DFT results

Task: estimate the r2SCAN result for Mg2Pd5Ag (space group Pbam).
Answer: real part ε_1 of the complex permittivity for 633 nm light -4.1 and ε_2 at 633 nm 17